Simulation summary

Q: What does r2SCAN+rVV10 give for ordered AlP0.4As0.6(11-20) (R3m) (8.0 Å film)?
A: The surface energy is 1.02 J/m2.

Task: estimate the WC result for the (100) surface of ZrVSi2 (Pmn21) (7.3 Å film) (remark: doubtful: it includes the strain energy of another functional's geometry).
Answer: surface energy 2.02 J/m2

Q: What does r²SCAN give for NbSb2(010) (C2/m) (5.4 Å film) (remark: doubtful: it includes the strain energy of another functional's geometry)?
A: The surface energy is 1.31 J/m2.

Q: What does PET-OMat-S (machine-learned potential) give for L12 Fe3Pt(111) (6.4 Å film)?
A: The surface energy is 1.96 J/m2.

Task: estimate the PET-OMat-S (machine-learned potential) result for Co3Ni2Ru(110) (Pmmm) (8.1 Å film).
Answer: surface energy 2.05 J/m2

Task: estimate the LDA result for B6Ca(110) (Pm-3m) (5.8 Å film) (remark: doubtful: it includes the strain energy of another functional's geometry).
Answer: surface energy 3.15 J/m2

Q: What does PBE give for the (100) surface of NbNiAl2 (I-4m2) (3.8 Å film)?
A: The surface energy is 1.72 J/m2.

Task: estimate the SevenNet-l3i5 (machine-learned potential) result for Al2CO(11-20) (R3m) (8.1 Å film).
Answer: surface energy 1.32 J/m2

Q: What does LDA give for GaInPSb(11-20) (P3m1) (6.3 Å film) (remark: doubtful: it includes the strain energy of another functional's geometry)?
A: The surface energy is 0.49 J/m2.

Task: estimate the PBE+D4 result for CIn2Te(11-20) (R3m) (8.0 Å film) (remark: doubtful: it includes the strain energy of another functional's geometry).
Answer: surface energy 0.65 J/m2

Q: What does LDA give for BaCuP(11-20) (P63/mmc) (6.1 Å film)?
A: The surface energy is 0.92 J/m2.

Q: What does r2SCAN+D3(BJ) give for ordered Al0.5Ga0.5N(100) (P-4m2) (14.1 Å film)?
A: The surface energy is 2.52 J/m2.

Q: What does MACE-MPA-0 (machine-learned potential) give for the (110) surface of Nb (Im-3m) (4.6 Å film)?
A: The surface energy is 2.01 J/m2.
Measurements on Nb (Im-3m) find a mean surface energy of 2.1 J/m² (high temperature, printed temperature unit doubtful).

Q: What does EAM (force field) give for Mo3Ni(111) (Pm-3m) (8.8 Å film)?
A: The surface energy is 1.72 J/m2.

Task: estimate the optB86b-vdW result for HgP4(010) (P21/c) (15.6 Å film) (remark: doubtful: it includes the strain energy of another functional's geometry).
Answer: surface energy 0.80 J/m2

Q: What does PBEsol+D3 give for BeCd4Se2Te3(010) (Cm) (4.3 Å film) (remark: doubtful: it includes the strain energy of another functional's geometry)?
A: The surface energy is 0.47 J/m2.

Task: estimate the r²SCAN result for the (100) surface of HfSnO4 (C2/m) (10.5 Å film).
Answer: surface energy 1.37 J/m2

Q: What does PET-OMat-S+D3(BJ) (machine-learned potential) give for the (110) surface of ZnTe (F-43m) (6.6 Å film)?
A: The surface energy is 0.47 J/m2.
Experimentally, the (110) surface of ZnTe (F-43m) has a surface energy of 0.56 J/m² ((110) face, fracture energy, fracture experiments).

Q: What does PBEsol give for Al3CuNi(11-20) (P-3m1) (4.1 Å film)?
A: The surface energy is 1.57 J/m2.

Task: estimate the MACE-MPA-0 (machine-learned potential) result for CoSiTi(100) (Pnma) (6.1 Å film).
Answer: surface energy 2.76 J/m2

Task: estimate the WC result for LuN2Y(110) (P4/mmm) (4.7 Å film) (remark: doubtful: it includes the strain energy of another functional's geometry).
Answer: surface energy 1.13 J/m2

Q: What does PBEsol give for GeO4Ti(010) (Cmmm) (6.5 Å film) (remark: doubtful: it includes the strain energy of another functional's geometry)?
A: The surface energy is 0.85 J/m2.

Task: estimate the PET-OMat-S (machine-learned potential) result for Cd2HgS2Se(11-20) (P3m1) (8.5 Å film).
Answer: surface energy 0.24 J/m2

Q: What does r²SCAN give for AlBGaInSb4(010) (Cm) (8.5 Å film) (remark: doubtful: it includes the strain energy of another functional's geometry)?
A: The surface energy is 0.35 J/m2.